Calculated properties

At the optB88-vdW level, rhombohedral MnCo3PbGa3 (space group R3, rhombohedral) (remark: doubtful: it includes the strain energy of another functional's geometry) shows a formation energy of 0.05 eV/atom. At the DFT (PBEsol) level, monoclinic Ni3Al4 (space group C2/m, monoclinic) shows a formation energy of -0.51 eV/atom. According to DFT (PBE), B3As3N8 (space group Pm) (remark: doubtful) has a formation energy of 0.19 eV/atom. At the DFT (LDA) level, hexagonal MnFeSb (space group P-62m, hexagonal) shows a formation energy of 0.27 eV/atom. According to DFT (PBEsol), trigonal InGaBAs3 (space group P3m1, trigonal) has a formation energy of 0.08 eV/atom. According to DFT (PBEsol), GaAlNSb (space group R3m) has a formation energy of -0.33 eV/atom. At the DFT (PBE) level, trigonal ZrSnTe4 (space group P3m1, trigonal) (remark: doubtful: it includes the strain energy of another functional's geometry) shows a formation energy of -0.47 eV/atom. At the DFT (PBEsol) level, tetragonal Cs2AuBiI6 (space group P4/mmm, tetragonal) shows a formation energy of -0.93 eV/atom. According to DFT (PBEsol), hexagonal ordered W0.5Mo0.5N (space group P-6m2, hexagonal) (P-6m2 order with 62% unlike pairs) (remark: doubtful: it includes the strain energy of another functional's geometry) has a formation energy of -0.44 eV/atom. According to PET-OMAD-S (machine-learned potential), AgCu5Al2 (space group R-3m) has a formation energy of -0.13 eV/atom. At the TPSS level, rhombohedral CuBiF4 (space group R-3m, rhombohedral) shows a formation energy of -1.76 eV/atom. At the DFT (PBEsol) level, trigonal TaTiS3Te (space group P3m1, trigonal) (remark: doubtful: it includes the strain energy of another functional's geometry) shows a formation energy of -0.96 eV/atom. Experiment gives H2O (ice I (hexagonal), P63/mmc) a formation enthalpy of -292.72 kJ/mol (273 K). According to MACE-MPA-0+D3(BJ) (machine-learned potential), tetragonal H2O (space group P4_2nm, tetragonal) has a formation energy of -1.20 eV/atom. According to DFT (PBE), monoclinic MgScSe2I (space group P2/m, monoclinic) has a formation energy of -1.12 eV/atom. According to DFT (PBEsol), monoclinic GeCO4 (space group Cc, monoclinic) has a formation energy of -1.34 eV/atom. According to PET-OMat-S (machine-learned potential), a nanosheet of BiAsS3 has a formation energy of -0.20 eV/atom. According to DFT (PBE), rhombohedral LuGaAl2O6 (space group R3, rhombohedral) has a formation energy of -2.78 eV/atom. At the PBE+U level, orthorhombic BaTlVO4 (space group Pnma, orthorhombic) shows a formation energy of -2.54 eV/atom. At the PBE+D3(BJ) level, trigonal Ga3Al3As2PSb3 (space group P31c, trigonal) (remark: doubtful: it includes the strain energy of another functional's geometry) shows a formation energy of -0.20 eV/atom. At the SevenNet-0+D3(BJ) (machine-learned potential) level, orthorhombic Sc2ZrSiO7 (space group Cmc2_1, orthorhombic) shows a formation energy of -3.14 eV/atom. According to DFT (PBEsol), rhombohedral Mg3Al2O6 (space group R3m, rhombohedral) has a formation energy of -2.84 eV/atom. At the DFT (r2SCAN) level, hexagonal ordered InSe0.75S0.25 (space group P-6m2, hexagonal) (remark: doubtful: it includes the strain energy of another functional's geometry) shows a formation energy of -0.68 eV/atom. At the PET-OMat-S (machine-learned potential) level, tetragonal Pb2Al (space group I4/mmm, tetragonal) shows a formation energy of 0.16 eV/atom. According to DFT (PBEsol), orthorhombic TaZr2NbSi4 (space group Pmmm, orthorhombic) (remark: doubtful: it includes the strain energy of another functional's geometry) has a formation energy of -0.48 eV/atom. According to DFT (PBEsol), trigonal MnRu2CoGe2 (space group P3m1, trigonal) has a formation energy of -0.23 eV/atom. According to DFT (r2SCAN), orthorhombic WTeO6 (space group Pmm2, orthorhombic) (remark: doubtful: it includes the strain energy of another functional's geometry) has a formation energy of -1.57 eV/atom. At the PBE+D3 level, tetragonal RbCaInP2 (space group P-4m2, tetragonal) shows a formation energy of -0.59 eV/atom. At the PBE+D3(BJ) level, trigonal ordered MoS0.5Se1.5 (space group P-3m1, trigonal) (P-3m1 order with 20% unlike pairs) shows a formation energy of -0.76 eV/atom. According to DFT (PBEsol), orthorhombic YSc2In2N5 (space group Imm2, orthorhombic) has a formation energy of -1.09 eV/atom. According to PET-OMat-S (machine-learned potential), monoclinic ordered FeS0.5Se0.5 (space group P2_1/m, monoclinic) has a formation energy of -0.08 eV/atom. At the DFT (PBEsol) level, monoclinic Cu3In5 (space group Pm, monoclinic) shows a formation energy of 0.08 eV/atom. At the DFT (PBE) level, PtPdGeSi (space group Pmn21) shows a formation energy of -0.53 eV/atom.